Calculated properties

## I loss from SiI2OC(CH3)(CHC(CH3)(O))* to form SiIOC(CH3)(CHC(CH3)(O))* + I* on PtSi(011) (Si-terminated, axis convention b < a < c)
RPBE//rev-vdW-DF2 results
activation barrier from the adsorbed reactant: 0.21 eV

## atomic O adsorbed on bare wurtzite ZnO(10-10), surface concentration 0.75E14 cm-2
r2SCAN+rVV10 results
remark: not checked against measurements; a bond of the surface opens
adsorption energy (negative if bound): -1.81 eV
adsorption energy (against half a free O2 molecule): 1.02 eV

## free pair of neutral manganese and bismuth atoms, lowest-energy electronic state found
scalar-relativistic r2SCAN results
highest occupied orbital energy (0.35 Å apart): -2.85 eV
highest occupied orbital energy (0.4 Å apart): -3.33 eV
highest occupied orbital energy (0.45 Å apart): -3.91 eV
highest occupied orbital energy (0.5 Å apart): -4.54 eV
highest occupied orbital energy (0.6 Å apart): -4.34 eV
highest occupied orbital energy (0.7 Å apart): -3.73 eV

## amorphous Ta2O5 with 4.7 OH/nm², reaction O-[C5H13O2Si]* + HfCl4 → O-HfCl3* + [C5H13O2Si]Cl at a full inhibitor layer of trimethoxy(propyl)silane (bound by Si(nPr)(OMe)3 + H* → SiC5H13O2* + CH4O; 1.6 per nm²), A = 1.27 nm², P = 10 Pa
transition-state theory on HSE06-D3(BJ)//r2SCAN+rVV10 results
remark: not checked against measurements; one patch of a glass that a learned potential made; the slab has a lower form; with estimated vibrations
log10 of the rate constant of the reaction from the adsorbed state in s⁻¹ (250 °C): -6.2

## gaseous MoCp, name: (cyclopentadienyl)molybdenum
ωB97M-V//ωB97X-D3(BJ) results
change in the cation's energy on relaxing from the neutral's geometry: -0.44 eV
change in the anion's energy on relaxing from the neutral's geometry: -0.14 eV

## Si(100)-(2×1) with one OH and one H coadsorbed on each dimer in a non-alternating arrangement along the row, C atom (in C6H10; bonded to 3 H and C; one of 2 alike) of reacted 3-hexyne (inserted into a surface Si-Si bond), areal coverage of 0.85 per square nanometer
HSE06 ΔSCF on r2SCAN+rVV10 geometries results
remark: other products may be lower
core-level C 1s binding energy (from the vacuum level of the adsorbate-free surface, calibrated to one measured line): 289.43 eV

## hexagonal MoTe2, point defect Si_Te
DFT-HSE06 results
remark: a lower state may be missing
emission width at 300 K (hole capture at charge -1): 0.37 eV

## monoclinic HfO2 (P21/c), interstitial O next to interstitial O, charge -1, spin 1/2, about C1 symmetry, nucleus: O with 3 Hf at 2.04 to 2.11 Å, 2.52 Å from the atom with the most spin
DD-PBE0 on HSE06 geometries results
remark: this charge is never the stable one
isotropic ¹⁷O hyperfine coupling a: -8.63 MHz
axial ¹⁷O hyperfine coupling b (A∥ = a + 2b): -5.25 MHz
quadrupole coupling eQVzz/h of ¹⁷O: 1.17 MHz
net spin on the atom (in its Voronoi cell): 0.029 electrons

## an isolated pair of neutral Tc and Tl atoms, lowest electronic state found, relative to the separate atoms
scalar-relativistic ωB97M-V results
remark: not checked against measurements; lacks spin-orbit coupling, which matters here
interaction energy (1.8 Å apart): 10.19 eV
interaction energy (2 Å apart): 3.405 eV
interaction energy (2.2 Å apart): 0.538 eV
interaction energy (2.4 Å apart): -0.494 eV

## antiparallel bilayer of boron phosphide on WS2 in AbA Cb stacking, sites labeled bottom to top, uppercase for anions and lowercase for cations, strained to the same lattice parameter
RPA@PBEsol on r2SCAN+rVV10 geometries results
remark: not checked against measurements; sensitive to the layer spacing, which this method didn't relax
energy relative to AbA Ba stacking: -22.66 meV per unit cell

## cubic HfN (Fm-3m), Mo solute, rich limits from the elemental reference phases or the onset of spontaneous vacancy formation, neglecting secondary compound phases
PBEsol on r2SCAN geometries results
remark: not checked against measurements
equilibrium activation energy of diffusion as an interstitial, from its most stable site (Hf-rich): 9.72 eV
equilibrium activation energy of diffusion as an interstitial, from its most stable site (N-rich): 11.62 eV

## α-In2Se3-type monolayer of In2S3 at the transition state of uniform reversal with its dipole opposite to the polar form's, the polar form is taken with its fourfold metal below and sixfold above, in an applied vertical field D/ε0, positive upward, atoms held fixed
r2SCAN+rVV10 results
remark: not checked against measurements
energy relative to its polar form at -2 V/nm: 66.38 meV per 5-atom cell
energy relative to its polar form at -1 V/nm: 45.45 meV per 5-atom cell
energy relative to its polar form at -0.4 V/nm: 32.93 meV per 5-atom cell
energy relative to its polar form at 0 V/nm: 24.60 meV per 5-atom cell
energy relative to its polar form at 0.4 V/nm: 16.28 meV per 5-atom cell
energy relative to its polar form at 1 V/nm: 3.82 meV per 5-atom cell

## ethylene glycol adsorbed on α-cristobalite SiO2(101) with 4.9 single silanols per nm², molecularly adsorbed at 0.61 per nm²
HSE06-D3//r2SCAN+rVV10 results
remark: the same calculation in r2SCAN+rVV10 missed its lab check
adsorption energy (negative if bound): -1.04 eV

## P21/m AuAl(010) under a thin melt-quenched TiN layer, layer of 44 atoms per nm², mean of 2 samples, 160 Å² surface cell, cell with β = 92°
r2SCAN + Boltzmann transport results
remark: this method missed its lab check on pure metals; a learned potential made the layer; so thin a layer can crystallize, which makes the result depend on the cell; a wider cell would probably scatter more
diffuseness 1 - p of electron scattering (share of drift momentum lost, 0 if specular): 0.670
added resistivity times thickness per surface of a thick film (averaged over current directions): 13.71 μΩ cm nm
added resistivity times thickness per surface of a thick film (current along [100]): 17.21 μΩ cm nm
added resistivity times thickness per surface of a thick film (current perpendicular to [100]): 10.24 μΩ cm nm

## free pair of neutral phosphorus and tantalum atoms, lowest-energy electronic state found
scalar-relativistic r2SCAN results
energy of the next electron configuration found above the lowest (1.4 Å apart): 0.13 eV
energy of the next electron configuration found above the lowest (1.5 Å apart): 0.08 eV
energy of the next electron configuration found above the lowest (1.6 Å apart): 0.11 eV
energy of the next electron configuration found above the lowest (1.8 Å apart): 0.09 eV
energy of the next electron configuration found above the lowest (2 Å apart): 0.03 eV

## bcc Nb, point defect Ru_Nb
DFT-PBEsol results
remark: this method missed its lab check
isotropic principal value of the elastic dipole (positive if it expands the crystal): -5.9 eV

## SiH + Br⁻ channel of DEA to gaseous SiHBr
CCSD(T)//ωB97X-D3(BJ) results
remark: not checked against measurements
thermochemical threshold energy at 0 K: 0.43 eV

## gaseous BHMe, name: hydrido(methyl)boron
ωB97M-V//ωB97X-D3(BJ) results
change in the cation's energy on relaxing from the neutral's geometry: -1.07 eV

## vacancy of S in free-standing monolayer WSSe (Janus 2H)
dielectric-dependent range-separated hybrid r2SCAN results
remark: such values missed their lab check
transition level above valence band (0/-1): 2.21 eV
transition level below conduction band (0/-1): 0.56 eV
transition level relative to the vacuum level (0/-1): -3.91 eV

## transition-state structure for vapor-phase formation of MoO2(OSiH2OSiH2Br)Br from MoO2Br2 and cyclo-(OSiH2OSiH2), singlet path; second reactant: a molecular model of a siloxane ring of two Si; surface modeled: silica
ωB97X-D3(BJ) results
magnitude of the imaginary frequency: 125 cm-1
total Hirshfeld charge on the first reactant's atoms: 0.10 e

## D024 TiNi3, geometry optimized at the r²SCAN level
r2SCAN + Boltzmann transport with a constant relaxation time results
remark: this method missed its lab check on Hall coefficients for a constant mean free path; a component's sign depends on the scattering that is assumed
ordinary weak-field Hall coefficient at 295 K (negative if electron-like) (field along a): 21.9 ×10⁻¹⁰ m³/C
ordinary weak-field Hall coefficient at 295 K (negative if electron-like) (field along c): 59.7 ×10⁻¹⁰ m³/C
ordinary weak-field Hall coefficient at 295 K (negative if electron-like) (averaged over directions): 34.5 ×10⁻¹⁰ m³/C

## a-In–Ga–Zn–O with cation ratio In:Ga:Zn = 1:2:1, O atom (bonded to 3 Ga; 3.42 Å from the defect) at an O vacancy holding two H (charge +2; as one H on metal and a hydroxyl; the missing O was bonded to 1 In, 2 Ga and 1 Zn; nearest metals Ga at 1.7 Å, Ga at 2.2 Å, In at 2.4 Å, Zn at 2.5 Å and Zn at 3.6 Å)
DFT-r2SCAN results
remark: not checked against measurements; a learned potential made the glass; without the cell's charged background, about 0.2 eV higher per unit of positive charge; with the core hole its sign may differ
initial-state O 1s binding-energy shift (relative to its element's mean in the defect-free film): 0.34 eV
initial-state O 1s binding-energy shift (relative to the same atom without the defect): 0.47 eV

## amorphous InGaO_x (In/Ga = 1/2), O atom (bonded to 3 In and 1 Ga; 3.49 Å from the defect) at interstitial H (charge -1; as a hydroxyl; nearest metals Ga at 2.3 Å, Ga at 2.6 Å, Ga at 2.7 Å, In at 2.8 Å and Ga at 3.1 Å)
LAK on r2SCAN geometries results
remark: such values missed their lab check; a learned potential made the glass; metals trap two of the electrons, and in HSE06 such forms are almost never as stable as charge +1; includes a lasting rearrangement of the glass
quadrupole coupling C_Q of ¹⁷O: 2.48 MHz

## the reaction O3* → O2* + O* on Ir(111) precovered with 5.8 O per nm², 1.03 nm² cell
harmonic transition-state theory on optB88-vdW//rev-vdW-DF2 results
remark: the same calculation in rev-vdW-DF2 missed its lab check on clean surfaces' barriers; an adsorbed state may be short-lived; it may split as it lands; no saddle was found on the path
log10 of the forward rate constant in s⁻¹ (200 °C): 13.0
log10 of the forward rate constant in s⁻¹ (300 °C): 13.1
log10 of the forward rate constant in s⁻¹ (400 °C): 13.1